DFT results

tetragonal LaPt₂O₄ (I4₁/a) was studied in r2SCAN, where its absorption of a small sphere in water (400 to 700 nm) equals 4.8 μm²/μm³ and its absorption of a small sphere in water (700 to 1350 nm) equals 23 μm²/μm³.

monoclinic Li₄CoPtO₆ (C2) was studied in HSE06, where its theoretical band gap equals 2.21 eV.